First-principles data

antiferrodistortive strontium titanium trioxide, substitutional Al on the Ti site (Al(Ti)), charge +1, spin 1, about C1 symmetry, nucleus: O with 2 Ti at 1.96 Å and 2 Sr at 2.62 to 2.71 Å, 2.71 Å from the atom with the most spin, mean of 2 alike; HSE06 hybrid DFT (remark: some of the distortion may be the host's own); PAW-sphere p spin population of the atom 0.054 electrons
alpha-quartz SiO2 (P3221), Al on Si's site next to C on Si's site, charge 0, spin 1/2, about C1 symmetry, nucleus: O with 2 Si at 1.61 to 1.62 Å, 2.53 Å from the atom with the most spin; HSE06 hybrid DFT; PAW-sphere p spin population of the atom 0.037 electrons
monoclinic InGaZnO4 (indium gallium zinc oxide) (No. 10), pair made of substitutional F on the O site and a F interstitial defect (F(O)–F(i)), Ga and Zn ordered in rows, charge +2, spin 1, on the O site with 2 Ga and 2 Zn at a mean 1.99 Å, about C1 symmetry, nucleus: O with 1 Ga at 1.82 Å and 2 Zn at 2.10 to 2.13 Å, 5.79 Å from the atom with the most spin; HSE06 hybrid DFT (remark: the defect's images may have set the spin's place); PAW-sphere p spin population of the atom 0.422 electrons
monoclinic hafnium(IV) oxide (No. 14), substitutional Fe on the Hf site (Fe(Hf)), charge 0, spin 2, about C1 symmetry, nucleus: O with 3 Hf at 2.09 to 2.19 Å and 1 Fe at 2.26 Å, 2.26 Å from the atom with the most spin; HSE06 hybrid DFT (remark: the ground state is unsure); PAW-sphere p spin population of the atom 0.050 electrons
HfZrO4 (Pc), Ga on Hf's site, polar orthorhombic phase, Hf and Zr in alternate (001) planes, charge 0, spin 1/2, about C1 symmetry, nucleus: O with 1 Hf at 2.03 Å, 1 Ga at 2.05 Å and 1 Zr at 2.15 Å, 2.55 Å from the atom with the most spin; HSE06 hybrid DFT (remark: a lower, rearranged state exists); PAW-sphere p spin population of the atom 0.064 electrons
GaN (gallium mononitride), pair made of substitutional Al on the Ga site and a native N interstitial (Al(Ga)–N(i)), charge +2, spin 1/2, about C1 symmetry, nucleus: N with 1 N at 1.18 Å and 1 Al at 1.91 Å, part of the defect and with the most spin; HSE06 hybrid DFT; PAW-sphere p spin population of the atom 0.363 electrons
MgO (Fm-3m), P on O's site, charge +2, spin 1/2, about C2 symmetry, nucleus: O with 6 Mg at 2.08 to 2.14 Å, 3.22 Å from the atom with the most spin, mean of 2 alike; HSE06 hybrid DFT (remark: this charge is never the stable one); PAW-sphere p spin population of the atom 0.015 electrons
sinoite (disilicon dinitride oxide), substitutional Cu on the Si site (Cu(Si)), charge -2, spin 1/2, about C1 symmetry, nucleus: N with 2 Si at 1.64 Å and 1 Cu at 2.02 Å, 2.02 Å from the atom with the most spin; HSE06 hybrid DFT; PAW-sphere p spin population of the atom 0.015 electrons
monoclinic ZrO2 (P21/c), Cu on Zr's site, charge +1, spin 1, about C1 symmetry, nucleus: O with 1 Cu at 1.80 Å and 2 Zr at 2.10 to 2.23 Å, 2.6 Å from the atom with the most spin; HSE06 hybrid DFT (remark: a lower, rearranged state exists); PAW-sphere p spin population of the atom 0.035 electrons
c-diindium trioxide, substitutional Ca on the In site (Ca(In)), charge 0, spin 1/2, on the In site with 6 O at a mean 2.18 Å, about C1 symmetry, nucleus: O with 4 In at 2.13 to 2.29 Å, 2.73 Å from the atom with the most spin; HSE06 hybrid DFT (remark: a lower, rearranged state exists); PAW-sphere p spin population of the atom 0.083 electrons
Si (elemental silicon), pair made of a substitutional B atom and a substitutional N atom (B(Si)–N(Si)), charge -1, spin 1/2, about C3v symmetry, nucleus: N with 3 Si at 1.83 to 1.84 Å, part of the defect, 3.48 Å from the atom with the most spin; HSE06 hybrid DFT (remark: sensitive to the k-mesh); PAW-sphere p spin population of the atom 0.003 electrons
beta-gallium sesquioxide, pair made of substitutional N on the O site and a vacancy on the O sublattice (N(O)–V(O)), charge +2, spin 1/2, on the O site with 4 Ga at a mean 2.01 Å and the O site with 3 Ga at a mean 1.87 Å, about C1 symmetry, nucleus: O with 3 Ga at 1.82 to 1.99 Å, 2.57 Å from the atom with the most spin; HSE06 hybrid DFT; PAW-sphere p spin population of the atom 0.050 electrons
AlN (aluminium nitride), pair made of substitutional B on the Al site and a vacancy on the Al sublattice (B(Al)–V(Al)), charge 0, spin 3/2, about C1 symmetry, nucleus: N with 1 B at 1.59 Å and 2 Al at 1.93 to 1.94 Å, with the most spin; HSE06 hybrid DFT; PAW-sphere p spin population of the atom 0.508 electrons
hafnon (hafnium(IV) silicate), pair made of a vacancy on the O sublattice and a H interstitial defect (V(O)–H(i)), charge 0, spin 1/2, about Cs symmetry, nucleus: O with 1 Si at 1.62 Å and 2 Hf at 2.10 to 2.24 Å, 4.41 Å from the atom with the most spin, mean of 2 alike; HSE06 hybrid DFT (remark: this charge is never the stable one); PAW-sphere p spin population of the atom 0.010 electrons
β-trisilicon tetranitride, substitutional P on the N site (P(N)), charge +1, spin 1/2, on the N site with 3 Si at a mean 1.73 Å, about C3h symmetry, nucleus: N with 3 Si at 1.76 Å, 2.78 Å from the atom with the most spin, mean of 2 alike; HSE06 hybrid DFT (remark: this charge is never the stable one); PAW-sphere p spin population of the atom 0.077 electrons
α-Al2O3 (R-3c), C on O's site next to N on O's site, charge +2, spin 1/2, about C1 symmetry, nucleus: O with 4 Al at 1.84 to 1.96 Å, 2.64 Å from the atom with the most spin; HSE06 hybrid DFT; PAW-sphere p spin population of the atom 0.019 electrons